Computed values

With PBE0-D3(BJ), we obtain for the gas-phase reaction Y(NEt2)3 → Y(NEt2)2 + NEt2 a Y-N distance to the leaving ligand in the reactant of 2.173 Å, a total Wiberg-Mayer bond order to the leaving ligand of 0.83, a relaxed force constant of the bond that breaks of 200 N/m, a Bader charge on the leaving ligand in the reactant of -0.69 e and an electronic dissociation energy to unrelaxed fragments of 368 kJ/mol.